First-principles data

compound, space group, method, remark, result
RhSbSe, Pca2_1, HSE, -, theoretical least direct gap 1.46 eV
As5La, P2_1/m, r²SCAN, -, density 5.83 g/cm³; energy above competing phases 27 meV/atom; cohesive energy 3.64 eV/atom; states at Fermi level 0.02 per eV per atom
Cu2S3Te, Cm, r²SCAN+rVV10, -, theoretical least direct gap 1.05 eV
CaGeOsO5, C2/c, GGA-PBEsol, -, density 6.48 g/cm³; states at Fermi level 0.14 per eV per atom
gamma-CaO4S, P6_422, GGA-PBE, -, net moment 0.0 μB/atom
La2Mn2AlGe3, I-4m2, r²SCAN, -, net moment 0.0 μB/atom
Al3F12H6LiO2, R-3m, r²SCAN+rVV10, -, energy of formation -2.8 eV/atom
CsCuCl3, C2/c, r²SCAN, -, net moment 0.0 μB/atom
BrI5Pd2, Cc, r²SCAN+rVV10, -, density 6.08 g/cm³; energy above competing phases 18 meV/atom; cohesive energy 2.43 eV/atom
N2NdOTa perovskite, -, GGA-PBE, 4f moments left out, net moment 0.0 μB/atom
BrCl3Gd2, P3m1, r²SCAN+rVV10, -, density 5.15 g/cm³; energy above competing phases 3 meV/atom; cohesive energy 4.64 eV/atom
F7MnTlZr, Cmcm, r²SCAN+U, -, theoretical band gap 4.6 eV